Calculated properties

We ran hybrid DFT (HSE06) on Ge1 Mg2 O4 (space group Fd-3m) and found that its hole eff. mass (directional harmonic avg.) is 0.924 m₀.
When a K2 Pb1 S1 Se1(010) slab (space group P21/m) (10.8 Å film) is calculated with optB88-vdW, the computed lowest direct bandgap is 1.597 eV.